DFT results

1. PbSi₃C₂Ge₂ in P3m1, #156: DFT-r2SCAN (remark: doubtful: it includes the strain energy of another functional's geometry) formation energy 0.2 eV atom⁻¹
2. ordered AlP₀.₅Sb₀.₅ in P4̄m2, #115: SevenNet-0 (machine-learned potential) formation energy -0.4 eV atom⁻¹
3. HfSnSe₄ in P4̄m2, #115: DFT-PBEsol formation energy -0.6 eV atom⁻¹
4. In₂Ga₃AlAs₆ in Cm, #8: DFT-PBE formation energy -0.3 eV atom⁻¹
5. AgCu₂Sn in P4/mmm, #123: PBEsol+D3 (remark: doubtful: it includes the strain energy of another functional's geometry) formation energy 0.0 eV atom⁻¹
6. Co3Au3InSn in Pmm2: MACE-MPA-0 (machine-learned potential) formation energy 0.3 eV atom⁻¹
7. InAlO₃ in Pm3̄m, #221: DFT-PBEsol formation energy -1.9 eV atom⁻¹
8. MgZn₅O₆ in P4̄m2, #115: SevenNet-l3i5 (machine-learned potential) formation energy -1.6 eV atom⁻¹